Vanadium (V, which isn't a vacancy) on Si's site next to interstitial H in 4H-SiC (P63mc) (4H polytype, charge +2, C3v symmetry) was studied in r2SCAN meta-GGA (remark: further local modes may be missing), where its bond length r(H–C) in the defect centre equals 1.090 angstrom and its total spin moment m_spin equals 0 μ_B. Within ωB97M-V//ωB97X-D3(BJ), the gas-phase ion-pair formation e⁻ + SiH2(py) → SiH(py)⁺ + H⁻ + e⁻ (py: pyridine) (remark: not checked against measurements) is found to have a 0 K thermochemical limit for the reaction of 8.10 eV. the gas-phase dissociative ionization e⁻ + GaBr3(OMe2) → GaBr3⁺ + Me2O + 2 e⁻ was studied in ωB97M-V//ωB97X-D3(BJ) (remark: not checked against measurements), where its 0 K thermochemical limit for the reaction equals 11.36 eV. The band of the Si-H stretch of SiH bonded to two Cl and Ge (one mode per cell) at the reacting site after the step SiH2Cl2(g) → SiHCl2* + H* (at two bonded surface atoms (bare Ge and bare Ge)) on otherwise H-passivated (110) surface of Si (1.3 nm² surface cell) was studied in r2SCAN+rVV10 (remark: the product may have lower forms), where its harmonic wavenumber equals 2248 cm-1, its anharmonic frequency (Morse estimate) equals 2168 cm-1 and its harmonic frequency with H replaced by D equals 1618 cm-1.